DFT results

Crystal; Space group; Theory; Result
CsCuZrSeS2; Cmcm; r²SCAN+rVV10; "electron m* (∥ a) 0.31 m_e; effective mass of electrons along the crystallographic c axis 9.0 m_e; electron effective mass along b 12 m_e"
Ba2CaSb2; P21/c; r²SCAN+rVV10; "electron effective mass at 6° from [10−1] 0.68 m_e; electron effective mass along b 1.0 m_e; electron effective mass at 6° from [101] 2.0 m_e"
Cl6CsHOs; P-1; r²SCAN+rVV10; "electron effective mass at 7° from [10−1] 5.1 m_e; electron effective mass at 13° from [101] 26 m_e; effective mass of electrons (9° from the normal to the a–c plane) 33 m_e"
BaFe4InO7; P21; r²SCAN+U; "electron mass 11° off the ab-plane normal 0.39 m_e; electron effective mass along b 0.40 m_e; electron effective mass at 11° from the a axis 0.42 m_e"
CrO4Pd; Cmcm; DFT-r2SCAN; "effective mass of electrons along the crystallographic c axis 1.6 m_e; electron effective mass along b 3.3 m_e; electron m* (∥ a) 4.5 m_e"
MnS4Sc2; C2/m; DFT-r2SCAN; "electron effective mass along b 0.39 m_e; electron mass 10° off the ab-plane normal 1.3 m_e; electron effective mass at 10° from the a axis 2.7 m_e"
Sr2Cr2F10·H2O; Cmce; r²SCAN+U; electron m* (∥ a) 0.69 m_e
Fr2Rh3Se4; Fmmm; r²SCAN+rVV10; "electron m* (∥ a) 2.2 m_e; electron effective mass along b 3.4 m_e"
Cl4LiMnRb; P21/m; r²SCAN+U+rVV10; "electron effective mass along b 2.8 m_e; electron m* (∥ a) 7.3 m_e"
C14H12CdN4OS2; C2/c; r²SCAN+rVV10; "electron m* (∥ a) 1.8 m_e; electron effective mass along b 2.3 m_e; electron effective mass perpendicular to the ab plane 4.1 m_e"
C10H20MgO12; P-1; r²SCAN+rVV10; "electron effective mass at 9° from [1−10] 1.1 m_e; electron effective mass at 20° from [110] 2.7 m_e"
Mn2O8Sr3; R-3m; r²SCAN+U; "electron effective mass in the ab plane 2.7 m_e; effective mass of electrons along the crystallographic c axis 14 m_e"
Ag2MoO5; C2/c; DFT-r2SCAN; "electron effective mass at 18° from the a axis 3.0 m_e; electron mass 18° off the ab-plane normal 7.7 m_e; electron effective mass along b 10 m_e"
Ag(C8H6ON4S)(PF6); Cm; r²SCAN+rVV10; "electron effective mass along b 1.1 m_e; electron effective mass along a direction 4° from [001] 5.6 m_e"
AcCsO4Ti; P21/m; DFT-r2SCAN; "mn* at 2° to the bc-plane normal 0.52 m_e; electron effective mass along b 0.53 m_e; electron effective mass along a direction 2° from [001] 0.80 m_e"
Na2O2Zn; P21/c; DFT-r2SCAN; "electron mass 22° off the ab-plane normal 0.32 m_e; electron effective mass along b 0.34 m_e; electron effective mass at 13° from [10−1] 0.35 m_e"